Simulation summary

compound	space group	case	theory	R(589 nm) [%]	index of refraction at 589 nm	extinction coefficient k at 589 nm	index of refraction at 193 nm	extinction coefficient k at 193 nm
Ta2Cu3	P4/nmm	-	PBEsol	52.91	2.446	2.984	1.428	2.242
tetragonal Mo3Al2	P4/mbm, tetragonal	at 10 GPa	LAK	44.05	3.335	2.247	1.486	1.987